Simulation summary

Formula, Symmetry, Method, avg. m_h* at the G0W0 level [m₀]
AlCdMgBiTe2, P63mc, "G0W0@r²SCAN, with spin-orbit coupling where it matters, averaged at 300 K, over all directions", 0.14
Sc3ZnMgSbS8, Pmm2, "G0W0@r²SCAN, with spin-orbit coupling where it matters, averaged at 300 K, over all directions", 0.95